r²SCAN gives nitrogen vacancy (V_N) in the vicinity of the Al2O3/GaN(0001) interface (3.5 Å inside GaN from its N-polar (000-1) interface with Al2O3 (interface 2), bonded to 4 Ga) (remark: one site in one model; not converged with the cell's size; the same calculation in HSE06 missed its lab check) an Et − Ev (+3/+1), GaN of 0.09 eV.